Simulation summary

Crystal  System  Method  Remark  Bulk-referenced electron affinity (positive polarization face) [eV]  χ (bulk CBM, P⁻ surface) [eV]
slab model of the orthorhombic Pca21 Hf0.5Zr0.5O2 (101) surface (free-standing, 8 cation layers)  c is the polar axis, cation planes alternate between Hf and Zr, top and bottom surfaces each carry 1 excess O as peroxide per cell (37 Å²)  HSE06 on r²SCAN+rVV10 geometries  not checked against measurements; it may have no barrier to the lower form; only metastable; the k-mesh can miss a band edge  1.34  3.70